compound, system, functional, bond length from Al to the ligand's O [Å], bond length from Al to hydroxide [Å], shortest bond length from Al to water [Å], longest bond length from Al to water [Å]
aqueous [Al(HSO3)(OH)(H2O)4]⁺, "octahedral, singlet, ligand bound by 1 O, protonated at O; ligand, in any protonation state: sulfite", B3LYP-D4/C-PCM with no outer waters, 1.881, 1.817, 1.941, 1.964
[Al(HCO3)(OH)(H2O)4]⁺(aq), "octahedral, singlet, ligand bound by 1 O, protonated at O; ligand, in any protonation state: carbonate", B3LYP-D4/C-PCM with no outer waters, 1.877, 1.773, 1.948, 1.975